{"formula": "BaSrSn", "sg": "Pnma", "xc": "DFT (PBEsol)", "net moment [μB per atom]": 0.00}
{"formula": "GeO2 (germanium oxide)", "sg": "R-3, rhombohedral", "xc": "r2SCAN meta-GGA", "net moment [μB per atom]": 0.00}
{"formula": "Nb3SbSe6", "sg": "P6322, hexagonal", "xc": "r2SCAN+rVV10", "net moment [μB per atom]": 0.00}
{"formula": "YIn2SbO7", "sg": "Cmcm", "xc": "r2SCAN meta-GGA", "net moment [μB per atom]": 0.00}
{"formula": "Ta3Mo3N4", "sg": "P4mm, tetragonal", "xc": "r2SCAN meta-GGA", "net moment [μB per atom]": 0.00}
{"formula": "Sr2ScO3F", "sg": "P4/nmm", "xc": "r2SCAN meta-GGA", "net moment [μB per atom]": 0.00}
{"formula": "In23MoAs8Te24", "sg": "Cm, monoclinic", "xc": "r2SCAN+rVV10", "remark": "the magnetic order is undecided", "net moment [μB per atom]": 0.05}
{"formula": "NaY3Sc4Si3Te", "sg": "P4/nmm, tetragonal", "xc": "r2SCAN meta-GGA", "remark": "the magnetic order is undecided", "net moment [μB per atom]": 0.08}
{"formula": "BaZrRuGeO", "sg": "P4/nmm", "xc": "r2SCAN meta-GGA", "net moment [μB per atom]": 0.00}
{"formula": "CsNb3O8", "sg": "Pmmn", "xc": "HSE06 hybrid DFT", "net moment [μB per atom]": 0.00}
{"formula": "Sc5SiSe4", "sg": "I4/m, tetragonal", "xc": "r2SCAN+rVV10", "net moment [μB per atom]": 0.00}
{"formula": "Co2Ni13", "sg": "P-1, triclinic", "xc": "r2SCAN meta-GGA", "net moment [μB per atom]": 0.87}
{"formula": "Ni5TlGa2", "sg": "I4/mmm", "xc": "r2SCAN meta-GGA", "net moment [μB per atom]": 0.00}
{"formula": "V5O8(PO4)3", "sg": "P4/n, tetragonal", "xc": "HSE06 hybrid DFT", "net moment [μB per atom]": 0.00}
{"formula": "Ti2Si2Se", "sg": "P4/nmm, tetragonal", "xc": "r2SCAN meta-GGA", "remark": "the magnetic order is undecided", "net moment [μB per atom]": 0.00}
{"formula": "alpha-RhBi4", "xc": "r2SCAN+rVV10", "net moment [μB per atom]": 0.00}